1. short-circuited RuO2(100)/Pca2_1-Hf0.5Zr0.5O2(001)/RuO2(100) heterostructure with each electrode terminated by its O plane, 10 cation planes thick, ordered alloy, rutile RuO2 strained to fit the film, abrupt single-domain model, polarization counted from cubic fluorite: spin-polarized r²SCAN+rVV10 on geometries relaxed without spin (remark: the same calculation in r2SCAN+rVV10 missed its lab check; sensitive to spin; includes any change in the interface's bonding) change in electron Schottky barrier height on polarization reversal (P away from minus toward the electrode) 1.75 eV
2. interstitial Si near the interface of HfO2/SiO2 on Si(001), 2.6 Å into the amorphous SiO2 from interface 1, the upper (001) face of Si against SiO2, bonded to 2 O at charge +2, bonded to 1 O + 2 Si at charge -2: TASK (remark: one site in one model; includes a wider rearrangement of the stack; the defect moves or rebonds away from this site; not converged with the cell's size; the same calculation in HSE06 missed its lab check) -1/-2 CTL with respect to the VBM of Si 0.41 eV
3. Ga7AlAs8 (space group F-43m), Ta(Ga), an ordered alloy, on the 4a site with 4 As neighbours at a mean 2.46 Å: r²SCAN with HSE06 band edges ZPL position for electron capture by a center of charge +1 0.88 eV, relaxation energy for electron capture in charge state +1 0.09 eV, spectral width of the emission at T = 300 K (e⁻ capture, initial q = +1) 0.16 eV
4. a-In–Ga–Zn–O with cation ratio In:Ga:Zn = 1:3:2, O atom (bonded to 1 In, 2 Ga and 1 Zn; 3.54 Å from the defect) at interstitial H (charge +1; as a hydroxyl; nearest metals Ga at 2.4 Å, Ga at 2.5 Å, Ga at 2.5 Å, Zn at 2.6 Å and In at 3.1 Å): r2SCAN meta-GGA (remark: such values missed their lab check; a learned potential made the glass) C_Q(¹⁷O) 1.67 MHz, EFG tensor asymmetry 0.81
5. amorphous Al2O3 surface at a coverage of 7.2 OH per nm², F atom (in a molecule with no bond to the surface; bonded to S; F-S 1.55 Å; one of 2 alike) of intact adsorbed SF4, coverage 0.90 per nm²: r²SCAN ΔSCF on r²SCAN+rVV10 geometries (remark: not checked against measurements; one small patch, and a learned potential made the glass; the surface is metastable, as it has a lower form; partly dissociated, with a bond stretched by over 18%; at best metastable, as a reacted form is lower; less sure, as electrons probably drifted into a level that the hole pulls down) core-level F 1s binding-energy shift relative to F bonded to S in gaseous SF4, F-S 1.56 Å -0.45 eV, final-state (screening) part of the F 1s shift (relative to F bonded to S in gaseous SF4, F-S 1.56 Å) -1.38 eV
6. initially adsorbate-free Cu(111) slab with O added at an areal density of 1.5 nm⁻², recoil ejection of O from the surface, kick along the outward normal to the O atom, which has 3 O-Cu bonds to the surface and is outermost, 0.66 nm² cell at 0 K, one trajectory after a recoil of 5.02 eV: r²SCAN molecular dynamics (remark: may be off, as the trajectory didn't conserve energy well) maximum attractive force on the departing O atom 4.06 eV/Å, upward displacement of the O atom at maximum force 0.71 angstrom, polar ejection angle θ as the O clears the surface 3 °, in-plane Ek of the O recoil as it escapes the surface 0.00 eV, substrate kinetic energy as the oxygen atom escapes from the surface 0.05 eV, maximum substrate atom displacement at the moment of O escape 0.23 angstrom
7. zinc blende GaAs (space group F-43m), Si(As)–V(Ga) pair, charge -2, C3v symmetry, local vibrational mode: the only one, 2-fold degenerate: r2SCAN meta-GGA (remark: a nearby empty level may soften the modes too much) harm. freq. 376 cm⁻¹, harmonic vibrational frequency (64-site supercell, single k-point) 377 cm⁻¹, harmonic LVM frequency ω with ³⁰Si instead of ²⁸Si as the defect Si atom 366 cm⁻¹
8. gas-phase dissociative ionization e⁻ + Se(NH2)(NHtBu) → Se(NH2) + NHtBu⁺ (rearranged) + 2 e⁻: r²SCAN-D4//ωB97X-D3(BJ) (remark: not checked against measurements) thermochemical threshold at 0 K 7.02 eV
9. reaction AlCl* + H* → Al* + HCl* on Al-terminated D023-ZrAl3(110): optB88-vdW//rev-vdW-DF2 (remark: this method puts whole depositions too far uphill) ΔrE for separately adsorbed species 1.55 eV
10. a-InZnO (In:Zn = 1:2), Zn atom (bonded to 5 O at 1.99 to 2.22 Å), defect-free, quenched sample 3: r²SCAN with semicore states (remark: such values missed their lab check; a learned potential made the glass; the sign means little, as η is near 1) ⁶⁷Zn quadrupole coupling constant (C_Q) -16.7 MHz
11. Ir(111), with a quarter layer of O in fcc hollows (2×2), band of the skeletal bend at CH bonded to two C and Ir (the 2nd highest in wavenumber of 4 such; one mode per cell) at the reacting site after the step RuCp2 → Ru(C5H5)* + C5H5*, 1.0 nm² cell: DFT (PBEsol) (remark: not checked against measurements; the product may have lower forms) surface-normal component of the infrared intensity per cell 0.0 km/mol
12. a-InGaO (In:Ga = 1:5), In atom (bonded to 6 O at 2.13 to 2.32 Å), defect-free, quenched sample 8: r²SCAN with semicore states (remark: such values missed their lab check, which had only other elements; a learned potential made the glass) C_Q (e²qQ/h) of ¹¹⁵In -157 MHz
13. a-In–Ga–Zn–O with cation ratio In:Ga:Zn = 4:1:1, In atom (bonded to 6 O; 2.46 Å from the defect) at interstitial H (charge -1; as a hydroxyl; nearest metals In at 2.5 Å, In at 2.5 Å, Zn at 2.5 Å, In at 2.8 Å and In at 3.0 Å): r2SCAN meta-GGA (remark: not checked against measurements; a learned potential made the glass; metals trap two of the electrons, and in HSE06 such forms are almost never as stable as charge +1; includes a lasting rearrangement of the glass; without the cell's charged background, about 0.2 eV higher per unit of positive charge; with the core hole its sign may differ) ΔEB(In 1s, initial state) with respect to the pristine-film In average 0.37 eV, initial-state indium 1s core-electron binding energy minus that of the same atom without the defect 0.31 eV
14. wurtzite-type GaN with beryllium substituted on 8.33% and zirconium on 8.33% of the cation sites, stress-free, one quasi-random Ga40Be4Zr4N48 cell, uniform polarization reversal through the layered hexagonal structure: DFT-LDA (remark: not checked against measurements) ΔEsw (switching barrier) 359.6 meV per formula unit, energy of the switched state relative to the initial state, with the dopant sites unchanged -6.8 meV per formula unit, spontaneous polarisation along c, taken as half the switched charge 132.0 μC/cm2
15. individual B atom on the (110) surface of Nb: r²SCAN+rVV10 (remark: not checked against measurements; one such structure, met by chance) E_ads (free-atom reference) after it has entered or rearranged the surface -6.435 eV
16. the reaction NH* + O* → OH* + N* on Rh(100): RPBE//rev-vdW-DF2 E_act vs. separately adsorbed reactants 0.97 eV